Computed values

Formula; Symmetry; Functional; Result
Au5Sn; P-1; r2SCAN; "interband ε2 (3 eV) 7.8; interband ε2 (5 eV) 5.6"
As2Sc2Zr; P4/mbm; r2SCAN; "interband ε2 (0.5 eV) 45; interband ε2 (0.75 eV) 30; interband ε2 (1 eV) 21; interband ε2 (1.25 eV) 15; interband ε2 (1.5 eV) 16; interband ε2 (2 eV) 16"
In2Mo15Se19; R-3c; r2SCAN; "interband ε2 (3 eV) 13; interband ε2 (5 eV) 12"
In3Pt2Zr3; P-62m; r2SCAN; "interband ε2 (0.5 eV) 51; interband ε2 (0.75 eV) 40; interband ε2 (1 eV) 37; interband ε2 (1.25 eV) 43; interband ε2 (1.5 eV) 34; interband ε2 (2 eV) 23"
PaHSeI; R3m; r2SCAN+rVV10; "interband ε2 (0.5 eV) 5.4; interband ε2 (0.75 eV) 2.7; interband ε2 (1 eV) 2.1; interband ε2 (1.25 eV) 1.4; interband ε2 (1.5 eV) 0.78; interband ε2 (2 eV) 0.20"
CaNi2Sn2; C2/m; r2SCAN; "interband ε2 (3 eV) 11; interband ε2 (5 eV) 7.6"
Ge2NbSb2Ti; P4mm; r2SCAN; "interband ε2 (3 eV) 26; interband ε2 (5 eV) 15"
Ni3Si5Zn; C2/c; r2SCAN; "interband ε2 (0.5 eV) 65; interband ε2 (0.75 eV) 33; interband ε2 (1 eV) 16; interband ε2 (1.25 eV) 9.3; interband ε2 (1.5 eV) 7.4; interband ε2 (2 eV) 7.8"
Pd15PtZn4; P4/mmm; r2SCAN; "interband ε2 (3 eV) 9.9; interband ε2 (5 eV) 5.5"
Ag5Ca6Pd; Cmmm; r2SCAN; "interband ε2 (3 eV) 4.2; interband ε2 (5 eV) 3.1"
AgLa6Pd5; Immm; r2SCAN; "interband ε2 (3 eV) 8.5; interband ε2 (5 eV) 8.7"
B2Ir5Sc3; P4/mbm; r2SCAN; "interband ε2 (3 eV) 14; interband ε2 (5 eV) 14"
Ga6Zn5; C2/m; r2SCAN; "interband ε2 (3 eV) 14; interband ε2 (5 eV) 2.5"
Ni2PtSe6; C2/m; r2SCAN+rVV10; "interband ε2 (0.5 eV) 32; interband ε2 (0.75 eV) 37; interband ε2 (1 eV) 36; interband ε2 (1.25 eV) 30; interband ε2 (1.5 eV) 25; interband ε2 (2 eV) 23"
YMg3Cu; I4mm; r2SCAN; "interband ε2 (0.5 eV) 80; interband ε2 (0.75 eV) 33; interband ε2 (1 eV) 30; interband ε2 (1.25 eV) 16; interband ε2 (1.5 eV) 12; interband ε2 (2 eV) 15"
Ga2In3Mg3; C2/m; r2SCAN; "interband ε2 (3 eV) 6.4; interband ε2 (5 eV) 1.2"
La3Mg7Sn4; C2/m; r2SCAN; "interband ε2 (0.5 eV) 51; interband ε2 (0.75 eV) 34; interband ε2 (1 eV) 32; interband ε2 (1.25 eV) 28; interband ε2 (1.5 eV) 25; interband ε2 (2 eV) 22"
FeMn2; P-62m; r2SCAN; "interband ε2 (0.5 eV) 18; interband ε2 (0.75 eV) 8.6; interband ε2 (1 eV) 24; interband ε2 (1.25 eV) 36; interband ε2 (1.5 eV) 30; interband ε2 (2 eV) 23"
AuHfInZr; P4mm; r2SCAN; "interband ε2 (3 eV) 12; interband ε2 (5 eV) 9.9"
Ho7Rh3; P63mc; r2SCAN; "interband ε2 (0.5 eV) 97; interband ε2 (0.75 eV) 59; interband ε2 (1 eV) 34; interband ε2 (1.25 eV) 30; interband ε2 (1.5 eV) 26; interband ε2 (2 eV) 17"
Ca2Ga7Pt; P-4m2; r2SCAN; "interband ε2 (0.5 eV) 42; interband ε2 (0.75 eV) 34; interband ε2 (1 eV) 28; interband ε2 (1.25 eV) 22; interband ε2 (1.5 eV) 19; interband ε2 (2 eV) 28"
Cu5Hf2Zn5; Pmmm; r2SCAN; "interband ε2 (0.5 eV) 96; interband ε2 (0.75 eV) 71; interband ε2 (1 eV) 43; interband ε2 (1.25 eV) 34; interband ε2 (1.5 eV) 22; interband ε2 (2 eV) 16"
Ni2SnTe; P-6m2; r2SCAN; "interband ε2 (0.5 eV) 32; interband ε2 (0.75 eV) 36; interband ε2 (1 eV) 37; interband ε2 (1.25 eV) 29; interband ε2 (1.5 eV) 21; interband ε2 (2 eV) 16"
PtRhScY; P4mm; r2SCAN; "interband ε2 (0.5 eV) 51; interband ε2 (0.75 eV) 28; interband ε2 (1 eV) 25; interband ε2 (1.25 eV) 18; interband ε2 (1.5 eV) 15; interband ε2 (2 eV) 9.2"